Simulation summary

Al [Fm-3m], substitutional Ni on the Al site at the (111) intrinsic stacking fault | r2SCAN (VASP) | QTAIM charge of Ni in the site adjacent to the fault plane -1.2 e | d_min(Ni–Al) at the site closest to the fault plane 2.650 Å | off-center displacement of Ni at the site closest to the fault plane 0.12 Å | net atomic charge of Ni from Bader analysis, far from the fault -1.0 e | shortest Ni–Al bond length far from the fault 2.742 Å | Ni off-site displacement (far from the fault plane) 0.00 Å